Simulation summary

We ran PBE on a 2D slab of Hf3TiSe8 and found that its electron affinity is 5.2 eV.

When a 2D slab of Ga6TeSe2S3 is calculated with PBE (remark: doubtful), the electron affinity is 3.9 eV.

We ran PBE+D3(BJ) on a sheet of BiSb3Se4Te2 [Pm] (2 layers) and found that its electron affinity is 4.7 eV.

We ran HSE06@PBE on the (100) CdHgZnTe3 surface [Imm2] (4.5 Å thick layer) and found that its electron affinity is 3.2 eV.